cubic YOH (F-43m, cubic) was studied in HSE06 (remark: doubtful: it includes the strain energy of another functional's geometry), where its formation energy equals -2.45 eV atom⁻¹.
Within PBEsol, Cr3Al (Pm-3n, cubic) is found to have a formation energy of -0.08 eV atom⁻¹.
Within PBEsol+SOC, ThPb (I4_1/amd, tetragonal) is found to have a formation energy of -0.30 eV atom⁻¹.
CrAs2Se6 (R3, rhombohedral) was studied in TM (remark: doubtful: it includes the strain energy of another functional's geometry), where its formation energy equals -0.10 eV atom⁻¹.
Within PBEsol, Rb3VCO8 (Cm, monoclinic) is found to have a formation energy of -1.74 eV atom⁻¹.
Cu4CdHgBr8 (Amm2) was studied in SCAN+rVV10 (remark: doubtful: it includes the strain energy of another functional's geometry), where its formation energy equals -0.61 eV atom⁻¹.
Within r²SCAN-L, Zr6GeSb2 (P-62c) (remark: doubtful: it includes the strain energy of another functional's geometry) is found to have a formation energy of -0.64 eV atom⁻¹.
Nb2Pt3 (Immm, orthorhombic) was studied in PET-MAD-S 1.6 (machine-learned potential), where its formation energy equals -0.70 eV atom⁻¹.
CeAu4ZnGa (P4_2/mmc, tetragonal) was studied in OFR2 (remark: doubtful: it includes the strain energy of another functional's geometry), where its formation energy equals -0.47 eV atom⁻¹.
Within HSE06, WIrNi2 (I4/mmm, tetragonal) (remark: doubtful: it includes the strain energy of another functional's geometry) is found to have a formation energy of -0.02 eV atom⁻¹.
Within AM05, RbScTe2 (R-3m, rhombohedral) is found to have a formation energy of -1.21 eV atom⁻¹.
Within SevenNet-0+D3(BJ) (machine-learned potential), C2H6Cl5TaS (Cmc2_1, orthorhombic) is found to have a formation energy of -0.78 eV atom⁻¹.
GeMg4O5 (I4/mmm, tetragonal) was studied in PBEsol, where its formation energy equals -2.33 eV atom⁻¹.
Within optB88-vdW, HfTi4C5 (R-3m, rhombohedral) (remark: doubtful: it includes the strain energy of another functional's geometry) is found to have a formation energy of -1.03 eV atom⁻¹.
Fr3RbCu4 (Pmmm, orthorhombic) was studied in vdW-DF2, where its formation energy equals 0.04 eV atom⁻¹.
YBiCu2Te4 (P2/m) was studied in PBEsol, where its formation energy equals -0.47 eV atom⁻¹.